{"formula": "P-3m1 PdTe2(0001) on I-43d Bi4Ge3O12(110)", "xc": "r2SCAN+rVV10 with HSE06 band edges", "remark": "this method failed a lab check: a barrier's change between two metals on one substrate", "p-type SBH [eV]": 2.91}
{"formula": "Im-3m Fe(110) on Cmc21 Mg2PN3(100)", "xc": "r2SCAN+rVV10", "remark": "this method failed a lab check: work of separation", "ideal work of separation [J m-2]": 1.60}
{"formula": "BL VCl₃", "xc": "r2SCAN+rVV10", "remark": "this method failed a lab check: normal stiffness", "kn [GPa/nm]": 51.3}
{"formula": "Mg₀.₀₆₂₅Zn₀.₉₃₇₅O/Mg₀.₁₈₇₅Zn₀.₈₁₂₅O heterojunction, (0001) orientation, at the in-plane lattice constant of GaN", "xc": "HSE06 + spin-orbit coupling", "remark": "this method failed a lab check: barrier for holes", "VBO (Mg₀.₀₆₂₅Zn₀.₉₃₇₅O relative to Mg₀.₁₈₇₅Zn₀.₈₁₂₅O) [eV]": 0.095}
{"formula": "rhombohedral Ga₇Te₁₀(011̄2)/cubic InAs(110) junction", "xc": "r2SCAN+rVV10", "ideal work of separation [J m-2]": 0.56, "shortest nearest-neighbour distance across the interface [angstrom]": 2.40, "interfacial dipole [eV]": 0.30}
{"formula": "P-3m1 Ag2F(10-10) on R3m InGaZnO4(11-20)", "xc": "r2SCAN+rVV10", "shortest nearest-neighbour distance across the interface [angstrom]": 1.90, "interfacial dipole [eV]": 0.37}
{"formula": "C2/m As2Te3(100) on Pm-3m SrTiO3(100)", "xc": "r2SCAN+rVV10 with HSE06 band edges", "VBO (As₂Te₃ relative to SrTiO₃) [eV]": 1.85, "CBO (As₂Te₃ relative to SrTiO₃) [eV]": -0.82}
{"formula": "a-Be₂Ta₂O₇–GaN interface", "xc": "r2SCAN with hybrid band edges", "remark": "a learned potential made the glass; this method failed a lab check: barrier for electrons", "CBO (Be₂Ta₂O₇ relative to GaN) [eV]": 1.564}
{"formula": "P-3m1 SrMg2Bi2(10-11) on I4/mcm BaTe2(100)", "xc": "r2SCAN+rVV10", "ideal work of separation [J m-2]": 0.53, "shortest nearest-neighbour distance across the interface [angstrom]": 2.77, "interfacial dipole [eV]": -0.68}
{"formula": "TiAl(101) on MoB2(10−14) (rhombohedral MoB2 structure)", "xc": "r2SCAN+rVV10", "metal–substrate distance [angstrom]": 1.83}
{"formula": "γ-AgI(110)/chalcopyrite AgInTe₂(110)", "xc": "HSE06", "remark": "not checked against measurements", "VBO (AgI relative to AgInTe₂) [eV]": -0.60, "CBO (AgI relative to AgInTe₂) [eV]": 0.87}
{"formula": "SrZrO₃/BiSc₀.₂₅Y₀.₇₅O₃ heterojunction, (001) orientation, at the in-plane lattice constant of Ca₀.₅Pb₀.₅ZrO₃", "xc": "a dielectric-dependent hybrid + spin-orbit coupling", "VBO (SrZrO₃ relative to BiSc₀.₂₅Y₀.₇₅O₃) [eV]": -1.414, "calculated bandgap of SrZrO₃ [eV]": 5.912, "calculated bandgap of BiSc₀.₂₅Y₀.₇₅O₃ [eV]": 3.583}
{"formula": "SrMoO₄(112) covered by Cd(0001)", "xc": "r2SCAN+rVV10", "remark": "this method failed a lab check: a work of adhesion's change between two substrates", "ideal work of separation [J m-2]": 0.43, "interfacial work of adhesion (bounded above by 2γ of the metal) [J m-2]": 0.43, "Young contact angle θY [deg]": 94}
{"formula": "Pm-3m SmRh(100) on C2/m Y2Si2O7(110)", "xc": "r2SCAN+rVV10 with HSE06 band edges", "remark": "this method failed a lab check: a barrier's change between two metals on one substrate; 4f levels left out", "n-type SBH [eV]": 2.36, "p-type SBH [eV]": 4.26}
{"formula": "Si(100)–Gd₅Si₃ interface, with W segregation", "xc": "r²SCAN", "interfacial energy σ [J m-2]": 0.53}
{"formula": "P212121 Ag2GeO3(001) on Fm-3m CaF2(110)", "xc": "r2SCAN+rVV10", "ideal work of separation [J m-2]": 0.92, "shortest nearest-neighbour distance across the interface [angstrom]": 2.22, "interfacial dipole [eV]": 1.91}
{"formula": "R-3m SrZrN2(10-14) on P2/c InNbO4(11-1)", "xc": "r2SCAN+rVV10 with HSE06 band edges", "VBO (SrZrN₂ relative to InNbO₄) [eV]": 2.46, "CBO (SrZrN₂ relative to InNbO₄) [eV]": -1.26}
{"formula": "Rh(001) on LiNbO3(11−20) (lithium niobate structure)", "xc": "r2SCAN+rVV10", "metal–substrate distance [angstrom]": 1.55}
{"formula": "Sn(100)–WSe₂ monolayer interface", "xc": "r2SCAN+rVV10 with HSE06 band edges", "remark": "this method failed a lab check: a barrier's change between two contacts, against spectra", "n-type SBH [eV]": 0.868, "p-type SBH [eV]": 0.881}
{"formula": "largely disordered La3Ni on amorphous Al2O3 with 4.5 O/nm² between them", "xc": "r²SCAN", "remark": "a learned potential made the glass", "vacuum work function of the electrode cleaved from the insulator [eV]": 2.722}
{"formula": "rhombohedral Ti₅Al₂C₃(0001)/orthorhombic FeSe₂(010) junction", "xc": "r2SCAN+rVV10", "remark": "this method failed a lab check: work of separation", "ideal work of separation [J m-2]": 3.08}
{"formula": "tetragonal Ti₅Te₄(110)/tetragonal HfO₂(001)", "xc": "r2SCAN+rVV10 with HSE06 band edges", "remark": "this method failed a lab check: a barrier's change between two metals on one substrate", "n-type SBH [eV]": 1.37, "p-type SBH [eV]": 4.94}
{"formula": "Ca5Si3 on Si(111), with segregated Ag", "xc": "r2SCAN with HSE06 band edges", "remark": "this method failed its lab check", "n-type SBH [eV]": 0.64, "p-type SBH [eV]": 0.48}
{"formula": "AlF₃(112̄0) covered by NiAl(110)", "xc": "r2SCAN+rVV10", "metal–substrate distance [angstrom]": 2.02}
{"formula": "TiC(100)–PbI₂ monolayer interface", "xc": "r2SCAN+rVV10 with HSE06 band edges", "remark": "this method failed a lab check: a barrier's change between two contacts, against spectra", "p-type SBH [eV]": 2.262}
{"formula": "I-42d CdSnP2(110) on F-43m CdS(110)", "xc": "r2SCAN+rVV10 with dielectric-dependent hybrid r2SCAN band edges", "remark": "not checked against measurements", "VBO (CdSnP₂ relative to CdS) [eV]": 1.29, "CBO (CdSnP₂ relative to CdS) [eV]": -0.02}
{"formula": "ZnTe(001)–TiAl interface", "xc": "r²SCAN", "interfacial energy σ [J m-2]": 0.73}
{"formula": "rhombohedral Ni₃Se₂(101̄1)/hexagonal WSe₂(0001)", "xc": "r2SCAN+rVV10 with HSE06 band edges", "remark": "this method failed a lab check: a barrier's change between two metals on one substrate", "n-type SBH [eV]": 0.85, "p-type SBH [eV]": 0.57}
{"formula": "6H-SiC(0001̄)–Ti₂Ga interface", "xc": "r2SCAN with HSE06 band edges", "remark": "this method failed its lab check", "n-type SBH [eV]": 0.39, "p-type SBH [eV]": 2.52}
{"formula": "rutile IrO₂(101)/antifluorite Li₂O(111)", "xc": "r2SCAN+rVV10 with HSE06 band edges", "remark": "this method failed a lab check: a barrier's change between two metals on one substrate", "n-type SBH [eV]": 4.43, "p-type SBH [eV]": 2.24}
{"formula": "Al in place of Si at the interface of NiSi2(111) on Si(111), type A", "case": "1.95×10¹⁴ per cm²", "xc": "r²SCAN", "remark": "an idealized interface; this method failed its lab check", "electron injection barrier at the contact [eV]": 0.61, "p-type Schottky barrier height [eV]": 0.17}
{"formula": "Si(110)–ZrSi₂ interface, with Sr segregation", "xc": "r2SCAN with HSE06 band edges", "remark": "this method failed its lab check", "n-type SBH [eV]": 0.38, "p-type SBH [eV]": 0.74}